Computed values

gas-phase dissociative electron attachment e⁻ + Ti(tBu)(OMe)3 → Ti(OMe)3 + tBu⁻ by r2SCAN-D4//ωB97X-D3(BJ) (remark: not checked against measurements) -> thermochemical threshold energy at 0 K 2.26 eV
pristine Ni(111), ordered monolayer of the phosphonic acid C10H6F17O3P (R-PO(OH)2 → RPO3H* + ½ H2, R = 1H,1H,2H,2H-perfluorodecyl), 3.21 molecules/nm², 1 per cell by rev-vdW-DF2 -> number of gauche bonds in the tails 0 per cell, mean number of bonds to the surface 2 per molecule, mean bond length from the molecule's O to the surface's Ni 1.97 Å
gaseous TaF4(NiPr2), name: (diisopropylamido)tetrafluorotantalum by ωB97M-V//ωB97X-D3(BJ) -> Ta 5d share of the extra electron's orbital in the relaxed anion 74 %, F 2p share of the extra electron's orbital in the relaxed anion 13 %, share of the extra electron's orbital in the relaxed anion that lies outside the free atoms' occupied shells 7 %, root-mean-square radius of the extra electron's orbital in the relaxed anion 1.5 Å
an extra Zr atom in amorphous Ni50Ta50, relaxed from the largest voids, mean over sites by DFT (r2SCAN) (remark: a learned potential made the glass) -> Bader charge of Zr (at rest) 1.22 e, Bader volume of Zr (at rest) 13.6 Å³, magnetic moment of Zr (at rest) 0 μB, distance from Zr to its nearest atom (at rest) 2.52 Å
gaseous VBr, name: vanadium monobromide by binary-encounter-Bethe (BEB) theory on Hartree-Fock orbitals with an ωB97M-V threshold (remark: not checked against measurements; its ionization threshold is unsure) -> total electron-impact ionization cross section at 8 eV 0.194 Å², total electron-impact ionization cross section at 10 eV 0.927 Å², total electron-impact ionization cross section at 12 eV 2.10 Å², total electron-impact ionization cross section at 15 eV 4.05 Å², total electron-impact ionization cross section at 20 eV 6.35 Å², total electron-impact ionization cross section at 30 eV 8.68 Å²
beta-Ga₂O₃, complex of a Be substitutional on Ga and a Mg substitutional on Ga, most stable geometry for each charge state by hybrid DFT (HSE06) (remark: not checked against measurements) -> relaxation volume (charge 0) 0.3 Å³, slope of the formation energy with tensile biaxial strain in the (001) plane (charge 0) -15 meV/%, slope of the formation energy with tensile strain under uniaxial stress along [100] (charge 0) 14 meV/%
bare tetragonal SrTiO3(001), TiO2-ended, ordered monolayer of the amine C12H27N (R-NH2 → RNH2*, R = dodecyl), 4.95 molecules/nm², 3 per cell by optB88-vdW on rev-vdW-DF2 geometries (remark: not checked against measurements) -> reaction energy per molecule (from the uncoated surface and the gas, negative if favourable) -2.45 eV
m-HfO₂(-111) chlorinated to 9.2 Cl per nm², ligand transfer Cl* + Zn(CH3)2 → CH3* + ZnCl(CH3), which hands CH3 to a top Hf atom (originally bonded to 4 O and 3 Cl), cell area 1.31 nm² by r2SCAN+rVV10 (remark: not checked against measurements; a far lower form of the product probably exists; includes the strain of a crowded layer) -> reaction energy (from the separated reactants to the adsorbed products, before desorption) 0.49 eV
non-crystalline In–Ga–Zn oxide with [In]:[Ga]:[Zn] = 4:1:1, O atom (bonded to 4 In at 2.15 to 2.30 Å), quenched sample no. 7, free of defects by DFT (r2SCAN) (remark: such values missed their lab check; a learned potential made the glass) -> quadrupole coupling C_Q of ¹⁷O -2.54 MHz, field-gradient asymmetry η 0.63
CdTe, complex of a Br substitutional on Te and a vacancy on the Cd sublattice, charge -1, atom: Te with 3 Cd at 2.77 to 2.79 Å, 2.5 Å from the defect by HSE06 ΔSCF on r2SCAN geometries (remark: such values missed their lab check, which had only other elements) -> core-level Te 3d binding-energy shift (relative to the perfect crystal) -0.76 eV
Al [Fm-3m, #225], I interstitial, most stable, I replaces an Al atom and kicks it out, 13 Al around I, host Al displaced off lattice sites, μ_I from HI decomposing to give off H₂ by DFT (r2SCAN) (remark: not checked against measurements; the small cell strains the interstitial, raising its energy) -> solution energy (without zero-point energy) 6.63 eV, solution energy (with zero-point energy) 6.64 eV
thermal ALD of RuAl on Al-terminated RuAl(100) from Ru(acac)2(CO)2, then Al(CH3CH(CH2)CH3)3, doses: 10 Pa for 2 s then 100 Pa for 10 s, with 5 s purges, acac: acetylacetonate by a mean-field microkinetic model on r2SCAN+rVV10//rev-vdW-DF2 (worse than guessing on published processes) (remark: this model missed its lab check; the precursor already loosens a ligand as it lands; the model has no sink for the precursor's carbon, so any that stays limits growth; the cycles deposit an excess of the co-reactant's metal, with solid Al2O3 favoured; the co-reactant alone keeps depositing its own metal; not yet steady) -> net Al growth per cycle (400 °C) 120 atoms/nm², net Ru growth per cycle (400 °C) 0.0050 atoms/nm²
TaC [Fm-3m, #225], dissolved K, chemical potentials bounded by the elemental phases or spontaneous vacancy formation, competing compounds not considered by RPBE on r2SCAN geometries (remark: the same calculation in r2SCAN missed its lab check) -> equilibrium activation energy of diffusion by Ta vacancies, from its most stable site (Ta-rich) 7.66 eV, equilibrium activation energy of diffusion by Ta vacancies, from its most stable site (C-rich) 7.25 eV
CH₃CH₂I(a) → CH₃CHI(a) + H(a) on the Rh(111) surface with a preadsorbed fluorine density of 9.9 atoms/nm², A = 1.01 nm² by r2SCAN+rVV10//rev-vdW-DF2 (remark: the same calculation in rev-vdW-DF2 missed its lab check on clean surfaces' barriers; the slab's lower magnetic state isn't used; the clean surface's value is doubtful) -> energy of the transition state less that on the clean surface, both relative to the gas 0.22 eV
the reaction SiHI* → SiH* + I* on Si-terminated HfSi(210) (axes b < c < a) by harmonic transition-state theory on r2SCAN+rVV10//rev-vdW-DF2 (remark: the same calculation in rev-vdW-DF2 missed its lab check on barriers) -> log10 of the forward rate constant in s⁻¹ (200 °C) 11.0, log10 of the forward rate constant in s⁻¹ (300 °C) 11.3, log10 of the forward rate constant in s⁻¹ (400 °C) 11.5, log10 of the backward rate constant in s⁻¹ (300 °C, per site at unit coverages) 11.2
a-In-Ga-O (cation ratio In:Ga = 3:1), O atom (neighbours Ga at 1.86 Å (which has 4 O), Ga at 2.09 Å (6 O), In at 2.19 Å (6 O), In at 2.40 Å (6 O)), sample from quench run 6, no defects, structurally rearranged to lower energy, line broadening of 1 eV, absolute energy scale set by the measured peak of ZnO by r2SCAN with a full core hole (remark: such values missed their lab check; a learned potential made the glass) -> onset of the O K-edge absorption (where the cross-section reaches 0.25 Mb) 531.89 eV, centroid of the O K-edge absorption (over 528 to 548 eV) 538.62 eV, peak energy of the O K-edge absorption (1st of 6 peaks) 533.3 eV, peak energy of the O K-edge absorption (2nd of 6 peaks) 535.1 eV, peak energy of the O K-edge absorption (3rd of 6 peaks) 537.1 eV, peak energy of the O K-edge absorption (4th of 6 peaks) 539.3 eV
α-Al₂O₃ [R-3c, #167], complex of a Ca substitutional on Al and a La substitutional on Al, charge state 0, total spin 1/2, approximate point group C1 by DD-PBE0 on HSE06 geometries -> net spin on all the Al atoms -0.01 electrons, net spin on all the Ca atoms -0.01 electrons, net spin on all the La atoms 0.03 electrons, net spin on all the O atoms 0.99 electrons
a-In-Ga-O (cation ratio In:Ga = 2:1), O atom (bonded to 3 In and 1 Ga at 1.91 to 2.47 Å), quenched sample no. 6, free of defects by DFT (r2SCAN) (remark: such values missed their lab check; a learned potential made the glass) -> quadrupole coupling C_Q of ¹⁷O 2.06 MHz, field-gradient asymmetry η 0.88
Ga_Si defect 0.7 Å beneath the Si/Ti-terminated (210) surface of TiSi, lattice parameters b < c < a by BEEF-vdW on rescaled rev-vdW-DF2 geometries (remark: the same calculation in rev-vdW-DF2 missed its lab check on pure metals) -> substitution energy (Ga taken from gaseous GaH3 minus 3/2 H2, Si returned to solid Si) -0.70 eV, segregation energy (from the like site 5.0 Å deep, negative if this site is favored) -0.06 eV
the reaction NH3* + F* → NH2* + HF* on Ir(211) precovered with 12.8 F per nm², 1.09 nm² cell by harmonic transition-state theory on RPBE//rev-vdW-DF2 (remark: the layer rearranges into a higher form than its reference, and a lower one may exist; an adsorbed state may be short-lived) -> log10 of the backward rate constant in s⁻¹ (300 °C, per site at unit coverages) 10.7
ferroelectric o-phase (Pca21) Hf₀.₅Zr₀.₅O₂ (001) layer between two grounded Mo (110) contacts, 8 cation planes thick, ordered alloy, bcc Mo strained to fit the film, abrupt single-domain model, polarization counted from cubic fluorite, with Ru in place of the metal of the electrode's first plane at its top interface, at the bottom electrode by PBEsol with a finer k-mesh on r2SCAN+rVV10 geometries (remark: the same calculation in r2SCAN+rVV10 missed its lab check; an electrode reconstructed; includes any change in the interface's bonding) -> change in the electron barrier on polarization switching (pointing away from the electrode minus toward it) 0.18 eV
3C-SiC [F-43m], B on Si's site next to C on Si's site, 3C polytype, charge 0, Cs symmetry, local vibrational mode: the 4th highest of 6, mostly of atoms other than the defect's C and B, in a phonon gap by DFT (r2SCAN) -> share of the mode's kinetic energy (on a C 1.68 Å from the defect's C, the higher in share of 2 such) 0.31, share of the mode's kinetic energy (on a C 1.68 Å from the defect's C, the lower in share of 2 such) 0.13, share of the mode's kinetic energy (on a C 1.69 Å from the defect's C) 0.08, share of the mode's kinetic energy (on the defect's C) 0.05, share of the mode's kinetic energy (on a C 1.65 Å from the defect's B, the highest in share of 3 such) 0.04, share of the mode's kinetic energy (on a C 1.65 Å from the defect's B, the 2nd highest in share of 3 such) 0.04
AlN, complex of a Ti substitutional on Al and an Y substitutional on Al, charge 0, spin 1/2, about Cs symmetry, nucleus: N with 3 Al at 1.90 to 1.92 Å, 1 Ti at 2.05 Å and 1 Y at 2.90 Å, 2.05 Å from the atom with the most spin by DD-PBE0 on HSE06 geometries -> isotropic ¹⁴N hyperfine coupling a -2.59 MHz, axial ¹⁴N hyperfine coupling b (A∥ = a + 2b) 1.54 MHz, quadrupole coupling eQVzz/h of ¹⁴N -0.68 MHz, net spin on the atom (in its Voronoi cell) 0.034 electrons
splitting of CCHCHCCHC* into CHCCHCHC* + C* on Mo/Si mixed-terminated MoSi₂(110) (tetragonal phase) by harmonic transition-state theory on optB88-vdW//rev-vdW-DF2 (remark: the same calculation in rev-vdW-DF2 missed its lab check on barriers) -> log10 of the forward rate constant in s⁻¹ (200 °C) -4.4, log10 of the forward rate constant in s⁻¹ (300 °C) -1.2, log10 of the forward rate constant in s⁻¹ (400 °C) 1.0, log10 of the backward rate constant in s⁻¹ (300 °C, per site at unit coverages) 0.2